| Crystal | Case | Functional | Remark | Result |
|---|---|---|---|---|
| 6L-MoS2 in the AbA–BcB–CaC–AbA–BcB–CaC stacking configuration | site order: bottom to top, uppercase = anion | r2SCAN+rVV10 | not checked against measurements | valence band maximum relative to the vacuum above (at Γ) -5.605 eV; share of the valence band maximum on layer 1 from the bottom 0.00 %; share of the valence band maximum on layer 2 from the bottom 2 %; share of the valence band maximum on layer 3 from the bottom 10 %; share of the valence band maximum on layer 4 from the bottom 30 %; share of the valence band maximum on layer 5 from the bottom 43 % |
| 8-monolayer-thick MoSe2 film with AbA BcB CaC AbA BcB CaC AbA BcB stacking order | site order: bottom to top, uppercase = anion | rev-vdW-DF2 | not checked against measurements | valence band maximum relative to the vacuum above -5.302 eV; conduction band minimum relative to the vacuum above -4.608 eV |
| AbBcA BaCcB-stacked bilayer In2S3 (α-In2Se3 structure) with the tetrahedral sides facing outward | site order: bottom to top, uppercase = anion | r2SCAN+rVV10 | not checked against measurements; a layer's own planes slip at some shifts, so it may keep its form only by symmetry | valence band maximum relative to the vacuum above (at 0.39 of the way from Γ to K) -5.681 eV; share of the valence band maximum on layer 1 from the bottom 50 %; share of the valence band maximum on layer 2 from the bottom 50 %; conduction band minimum relative to the vacuum above (at Γ) -4.240 eV; share of the conduction band minimum on layer 1 from the bottom 52 %; share of the conduction band minimum on layer 2 from the bottom 48 % |
| monolayer GaSe-type AlS on a polar monolayer of CuInP2S6 | √3×√3 on 1×1 cells, rotated by 30°, the polar layer strained to fit, the polar layer's dipole away from GaSe-type AlS, which lies on its side without the Cu | HSE06 on r2SCAN+rVV10 geometries | not checked against measurements | valence band maximum relative to the vacuum above (at 0.73 of the way from Γ to M in the supercell's folded zone) -6.704 eV; share of the valence band maximum on layer 1 from the bottom 6 %; share of the valence band maximum on layer 2 from the bottom 94 %; conduction band minimum relative to the vacuum above (at Γ in the supercell's folded zone) -4.378 eV; share of the conduction band minimum on layer 1 from the bottom 99 %; share of the conduction band minimum on layer 2 from the bottom 1 % |
| a bilayer of WSSe (Se-W-S from the bottom) on MoSSe (S-Mo-Se from the bottom) in AbA CaC stacking | sites lettered from the bottom, anions in capitals, strained to a common lattice | r2SCAN+rVV10 | not checked against measurements | valence band maximum relative to the vacuum above (at Γ) -5.888 eV; share of the valence band maximum on layer 1 from the bottom 35 %; share of the valence band maximum on layer 2 from the bottom 65 %; conduction band minimum relative to the vacuum above (at K) -4.488 eV; share of the conduction band minimum on layer 1 from the bottom 100 %; share of the conduction band minimum on layer 2 from the bottom 0.00 % |
| MoSe2 (bottom)/MoSSe (top) bilayer with stacking sequence AbA BcB and S-Mo-Se planes in ascending order | site order bottom to top, uppercase = anion, coherently strained layers | r2SCAN+rVV10 | not checked against measurements | valence band maximum relative to the vacuum above (at Γ) -4.837 eV; share of the valence band maximum on layer 1 from the bottom 54 %; share of the valence band maximum on layer 2 from the bottom 46 %; conduction band minimum relative to the vacuum above (at K) -3.995 eV; share of the conduction band minimum on layer 1 from the bottom 0.00 %; share of the conduction band minimum on layer 2 from the bottom 100 % |
| 3-layer stack of BN in Ab Ba Ab stacking | site order: bottom to top, uppercase = anion | optB86b-vdW | not checked against measurements | valence band maximum relative to the vacuum above -5.993 eV; conduction band minimum relative to the vacuum above -1.672 eV |
| antiparallel bilayer of boron phosphide on MoS2 in AbA Ba stacking | site order bottom to top, uppercase = anion, coherently strained layers | r2SCAN+rVV10 | not checked against measurements | valence band maximum relative to the vacuum above (at K) -5.308 eV; share of the valence band maximum on layer 1 from the bottom 1 %; share of the valence band maximum on layer 2 from the bottom 99 %; conduction band minimum relative to the vacuum above (at K) -4.334 eV; share of the conduction band minimum on layer 1 from the bottom 100 %; share of the conduction band minimum on layer 2 from the bottom 0.00 % |
| 2D SnS (monolayer, SnS prototype) | under -2% uniaxial strain along the zigzag direction, armchair lattice constant fixed, relaxed from a polar initial structure | LDA | not checked against measurements | valence band maximum relative to the vacuum above -4.595 eV; conduction band minimum relative to the vacuum above -3.530 eV |
| 1L SnSe2 on 1L GaSe with parallel alignment and AbbA-CaB stacking order | site order bottom to top, uppercase = anion, coherently strained layers | r2SCAN+rVV10 | not checked against measurements | valence band maximum relative to the vacuum above (at 0.21 of the way from Γ to K) -5.922 eV; share of the valence band maximum on layer 1 from the bottom 88 %; share of the valence band maximum on layer 2 from the bottom 12 %; conduction band minimum relative to the vacuum above (at M) -5.222 eV; share of the conduction band minimum on layer 1 from the bottom 1 %; share of the conduction band minimum on layer 2 from the bottom 99 % |
| a 5-layer stack of WS2 in AbA BcB CaC BcB AbA stacking | sites lettered from the bottom, anions in capitals | rev-vdW-DF2 | not checked against measurements | valence band maximum relative to the vacuum above -5.273 eV; conduction band minimum relative to the vacuum above -4.199 eV |
| AbC/AcB structure of antiparallel (AP) bilayer SnSe2 | compressed along the stacking direction at 2 GPa, stacking written bottom first, anions in caps | r2SCAN+rVV10 | not checked against measurements | valence band maximum relative to the vacuum above (at 0.29 of the way from Γ to M) -6.276 eV; share of the valence band maximum on layer 1 from the bottom 60 %; share of the valence band maximum on layer 2 from the bottom 40 %; conduction band minimum relative to the vacuum above (at M) -5.313 eV; share of the conduction band minimum on layer 1 from the bottom 33 %; share of the conduction band minimum on layer 2 from the bottom 67 % |
| a parallel bilayer of SnS2 on H-MoTe2 in AbA BcA stacking | sites lettered from the bottom, anions in capitals, strained to a common lattice | LDA | not checked against measurements | valence band maximum relative to the vacuum above -5.569 eV; conduction band minimum relative to the vacuum above -5.167 eV |
| 2D NbOI2 (monolayer, NbOI2 prototype) | relaxed from a polar start | r2SCAN+rVV10 | not checked against measurements | valence band maximum relative to the vacuum above (at X) -5.535 eV; conduction band minimum relative to the vacuum above (at Γ) -4.408 eV |
| AbC/AcB structure of antiparallel (AP) bilayer ZrSe2 | compressed along the stacking direction at 4 GPa, stacking written bottom first, anions in caps | rev-vdW-DF2 | not checked against measurements | valence band maximum relative to the vacuum above -5.664 eV; conduction band minimum relative to the vacuum above -5.305 eV |
| a stack of MoSe2, MoSe2 and WSe2 (bottom to top) in AbA BcB CbC stacking | sites lettered from the bottom, anions in capitals, strained to a common lattice | HSE06 on r2SCAN+rVV10 geometries | not checked against measurements | valence band maximum relative to the vacuum above (at Γ) -5.420 eV; share of the valence band maximum on layer 1 from the bottom 11 %; share of the valence band maximum on layer 2 from the bottom 52 %; share of the valence band maximum on layer 3 from the bottom 37 %; conduction band minimum relative to the vacuum above (at K) -3.826 eV; share of the conduction band minimum on layer 1 from the bottom 100 % |
| a 4-layer stack of InSe in AbbA BccB CaaC BccB stacking | sites lettered from the bottom, anions in capitals | r2SCAN+rVV10 | not checked against measurements | valence band maximum relative to the vacuum above (at 0.11 of the way from Γ to K) -5.722 eV; share of the valence band maximum on layer 1 from the bottom 16 %; share of the valence band maximum on layer 2 from the bottom 35 %; share of the valence band maximum on layer 3 from the bottom 34 %; share of the valence band maximum on layer 4 from the bottom 15 %; conduction band minimum relative to the vacuum above (at Γ) -4.551 eV |
| 5-layer WSe2 with AbA BcB AbA CaC AcA stacking | site order: bottom to top, uppercase = anion | HSE06 on r2SCAN+rVV10 geometries | not checked against measurements | valence band maximum relative to the vacuum above (at Γ) -5.188 eV; share of the valence band maximum on layer 1 from the bottom 10 %; share of the valence band maximum on layer 2 from the bottom 40 %; share of the valence band maximum on layer 3 from the bottom 36 %; share of the valence band maximum on layer 4 from the bottom 13 %; share of the valence band maximum on layer 5 from the bottom 2 % |
| PtSe2 (top)/SnS2 (bottom) bilayer with antiparallel alignment and AbC BaC stacking | site order bottom to top, uppercase = anion, coherently strained layers | r2SCAN+rVV10 | not checked against measurements | valence band maximum relative to the vacuum above (at 0.10 of the way from Γ to K) -5.935 eV; share of the valence band maximum on layer 1 from the bottom 0.00 %; share of the valence band maximum on layer 2 from the bottom 100 %; conduction band minimum relative to the vacuum above (at M) -5.359 eV; share of the conduction band minimum on layer 1 from the bottom 98 %; share of the conduction band minimum on layer 2 from the bottom 2 % |
| bilayer PtS2 (parallel, AbC BcA stacking) | site order: bottom to top, uppercase = anion | rev-vdW-DF2 with spin-orbit coupling | not checked against measurements | valence band maximum relative to the vacuum above (at 0.27 of the way from Γ to K) -6.129 eV; share of the valence band maximum on layer 1 from the bottom 50 %; share of the valence band maximum on layer 2 from the bottom 50 %; conduction band minimum relative to the vacuum above (at 0.50 of the way from Γ to M) -4.938 eV; share of the conduction band minimum on layer 1 from the bottom 50 %; share of the conduction band minimum on layer 2 from the bottom 50 % |
| 4-layer stack of WSi2N4 in AbBcBbA BcCaCcB CaAbAaC AbBcBbA stacking | site order: bottom to top, uppercase = anion | HSE06 on r2SCAN+rVV10 geometries | not checked against measurements | valence band maximum relative to the vacuum above (at Γ) -5.161 eV; share of the valence band maximum on layer 1 from the bottom 90 %; share of the valence band maximum on layer 2 from the bottom 9 %; share of the valence band maximum on layer 3 from the bottom 0.00 %; share of the valence band maximum on layer 4 from the bottom 0.00 %; conduction band minimum relative to the vacuum above (at K) -2.824 eV |
| an antiparallel bilayer of PtSe2 in AbC AcB stacking | under a vertical pressure of 8 GPa, sites lettered from the bottom, anions in capitals | HSE06 on r2SCAN+rVV10 geometries | not checked against measurements | valence band maximum relative to the vacuum above (at 0.17 of the way from Γ to K) -5.061 eV; share of the valence band maximum on layer 1 from the bottom 53 %; share of the valence band maximum on layer 2 from the bottom 47 %; conduction band minimum relative to the vacuum above (at 0.50 of the way from Γ to M) -4.294 eV; share of the conduction band minimum on layer 1 from the bottom 45 %; share of the conduction band minimum on layer 2 from the bottom 55 % |
| a 5-layer stack of GaSe in AbbA BccB AbbA BccB AbbA stacking | sites lettered from the bottom, anions in capitals | rev-vdW-DF2 | not checked against measurements | valence band maximum relative to the vacuum above -5.366 eV; conduction band minimum relative to the vacuum above -4.417 eV |
| MoSe2 (bottom)/WSSe (top) bilayer with stacking sequence AbA BcB and Se-W-S planes in ascending order | site order bottom to top, uppercase = anion, coherently strained layers | rev-vdW-DF2 with spin-orbit coupling | not checked against measurements | valence band maximum relative to the vacuum above (at K) -5.820 eV; share of the valence band maximum on layer 1 from the bottom 1 %; share of the valence band maximum on layer 2 from the bottom 99 %; conduction band minimum relative to the vacuum above (at 0.55 of the way from Γ to K) -4.796 eV; share of the conduction band minimum on layer 1 from the bottom 81 %; share of the conduction band minimum on layer 2 from the bottom 19 % |
| an antiparallel bilayer of PtSe2 on HfSe2 in AbC AcB stacking | sites lettered from the bottom, anions in capitals, strained to a common lattice | optB86b-vdW | not checked against measurements | valence band maximum relative to the vacuum above -5.638 eV; conduction band minimum relative to the vacuum above -5.193 eV |
| stack of α-In2Se3 (fourfold side down), α-In2Se3 (fourfold side down) and α-In2Se3 (fourfold side up) (bottom to top) in AbBcA CbBaC AcBbA stacking | site order: bottom to top, uppercase = anion | r2SCAN+rVV10 | not checked against measurements; rough, as the gap is nearly or fully closed | valence band maximum relative to the vacuum above (at 0.30 of the way from Γ to M) -5.274 eV; share of the valence band maximum on layer 1 from the bottom 0.00 %; share of the valence band maximum on layer 2 from the bottom 65 %; share of the valence band maximum on layer 3 from the bottom 35 %; conduction band minimum relative to the vacuum above (at Γ) -5.213 eV; share of the conduction band minimum on layer 1 from the bottom 91 % |
| monolayer SnSe (SnS type) | with +4% strain applied along armchair at constant zigzag lattice parameter, initialized polar and then relaxed | LDA | not checked against measurements | valence band maximum relative to the vacuum above -4.496 eV; conduction band minimum relative to the vacuum above -3.796 eV |
| bilayer of H-WSTe (S-W-Te from the bottom) on WSe2 in AbA BcB stacking | site order bottom to top, uppercase = anion, coherently strained layers | rev-vdW-DF2 | not checked against measurements | valence band maximum relative to the vacuum above -3.854 eV; conduction band minimum relative to the vacuum above -3.264 eV |
| single-layer WSe2 capped with one H-MoSTe layer (S-Mo-Te, Te outermost) in AbA-CaC stacking order | site order bottom to top, uppercase = anion, coherently strained layers | r2SCAN+rVV10 | not checked against measurements | valence band maximum relative to the vacuum above (at Γ) -3.763 eV; share of the valence band maximum on layer 1 from the bottom 68 %; share of the valence band maximum on layer 2 from the bottom 32 %; conduction band minimum relative to the vacuum above (at 0.56 of the way from Γ to K) -3.331 eV; share of the conduction band minimum on layer 1 from the bottom 2 %; share of the conduction band minimum on layer 2 from the bottom 98 % |
| bilayer of WSSe (S-W-Se from the bottom) in AbA BcB stacking | site order: bottom to top, uppercase = anion | optB86b-vdW | not checked against measurements | valence band maximum relative to the vacuum above -4.570 eV; conduction band minimum relative to the vacuum above -3.476 eV |
| 4-layer stack of GaS in AbbA BccB AbbA BccB stacking | site order: bottom to top, uppercase = anion | HSE06 on r2SCAN+rVV10 geometries | not checked against measurements | valence band maximum relative to the vacuum above (at Γ) -6.271 eV; share of the valence band maximum on layer 1 from the bottom 13 %; share of the valence band maximum on layer 2 from the bottom 37 %; share of the valence band maximum on layer 3 from the bottom 37 %; share of the valence band maximum on layer 4 from the bottom 13 %; conduction band minimum relative to the vacuum above (at M) -3.701 eV |
| an SnS-type monolayer of GeS | at +2% biaxial strain, relaxed from a polar start | r2SCAN | not checked against measurements | valence band maximum relative to the vacuum above -5.393 eV; conduction band minimum relative to the vacuum above -3.236 eV |